DFT results

Q: What does r2SCAN give for a (001) slab of double perovskite Sr2CaTeO6 (terminated by 2 O over CaTe, from the bulk band edges)?
A: The valence band maximum below the vacuum level is 5.94 eV.

Task: estimate the r2SCAN+rVV10 result for a (110) slab of Mg4Te3S (Pmn2_1) (terminated by Te over Mg and Te, from the bulk band edges).
Answer: valence band maximum below the vacuum level 6.28 eV

Q: What does HSE06 give for a (11-20) slab of Ag2InGaO4 (P-3m1) (terminated by Ag2InGaO4 over Ag2InGaO4, from the bulk band edges)?
A: The valence band maximum below the vacuum level is 5.82 eV.

Task: estimate the HSE06 result for a (001) slab of tellurium trioxide (TeO3) (C2/m) (terminated by 3 O over 2 Te, from the bulk band edges).
Answer: valence band maximum below the vacuum level 10.36 eV